AgCuAl$_2$Te$_4$ in I$\bar{4}$, P on the Te site (PTe), 1 out of 16 by DFT-PBEsol -> substitution energy 0.6 eV
Sc4AsSe3 in I4/mmm, Si substituting for As, 1 in 4 by TM (remark: doubtful: it includes the strain energy of another functional's geometry) -> substitution energy 1.1 eV
AgCuCdGeSe$_4$ in I$\bar{4}$, Tl on the Cd site (TlCd), 1 out of 4 by DFT-r2SCAN -> substitution energy 1.1 eV
Pd$_3$NiSi$_4$ in Pm, Ga on the Si site (GaSi) (site 2 of 4), 1 out of 16 by DFT-PBEsol -> substitution energy -0.1 eV
K$_3$TaSeTe$_3$ in R3m, Sb on the Te site (SbTe), 1 out of 12 by r2SCAN+D3(BJ) (remark: doubtful: it includes the strain energy of another functional's geometry) -> substitution energy 2.2 eV
YPd4Zn8 in C2/m, Al substituting for Zn (12-fold site), 1 in 16 by DFT-HSE06 -> substitution energy -0.6 eV
LaRh$_3$ in C2/m, Ir on the Rh site (IrRh) (site 3 of 3), 1 out of 27 by rev-vdW-DF2 (remark: doubtful: it includes the strain energy of another functional's geometry) -> substitution energy 0.0 eV
wurtzite-stannite CZSiS, Ge on the Si site (GeSi), 1 out of 4 by MACE-MPA-0 (machine-learned potential) -> substitution energy 0.9 eV